Computed values

At the Boltzmann equation in r²SCAN, with Mg's mass set to 65.4 level, Bi2MgO6 (P42/mnm) (temperature: 300, grain: 50, mass of: Mg, mass: 65.4) shows a mean phonon thermal conductivity κph for 50 nm grains at 300 K from the Boltzmann transport equation with r2SCAN force constants and an altered mass for one atomic species of 6.02 W/m-K.